DFT results

At the ωB97X-D3(BJ) level, gaseous SO2(OH) (name: hydroxodioxosulfur) shows a shortest center-to-ligand S-O distance of 1.435 Å, a longest S(center)–O(ligand) distance of 1.611 Å, a smallest angle between two S–O bonds at the same S atom of 106 deg and a largest angle subtended at S by two O atoms of 123 deg.